| formula | symmetry | system | method | magnetization M [μB per atom] |
|---|---|---|---|---|
| FeB4 | P63/mmc | (10-10) surface, 9.9 Å film | DFT-PBEsol | 0.10 |
| CrZn8 | I4/mmm | - | DFT-PBEsol | 0.36 |